Computed values

compound; symmetry; theory; net magnetic moment [μB/atom]
Al1 Ba3 H2 N1 O3; Cmce, No. 64; r2SCAN+rVV10; 0.00
Bi2 O4 Zn1; P2_1/c, No. 14; r2SCAN+rVV10; 0.00
Ni3 Ti1; R-3m, No. 166; DFT-r2SCAN; 0.00
Sr4Bi6O19; I23; DFT-r2SCAN; 0.00